Computed values

Calculations on calcium dialuminate (CaAl4O7) (Pmn21) with r2SCAN+SOC yield a spin splitting ΔEVB of 0.00 meV and a spin splitting ΔCB of 0.00 meV.

Calculations on Sr2LuNbO6 double perovskite with r2SCAN yield a ΔE_hull of 0.0 meV per atom, a cohesive energy of the solid of 6.54 eV per atom and a density ρ of 6.50 g/cc.